- Se_W in free-standing monolayer 2H-WSe$_2$ under 2% biaxial compressive strain: rev-vdW-DF2 (remark: not checked against measurements) formation energy when neutral (from solid Se and bcc W) 5.21 eV, E$_f$ (q = 0, W-rich) 5.93 eV, E$_f$ (q = 0, Se-rich) 3.76 eV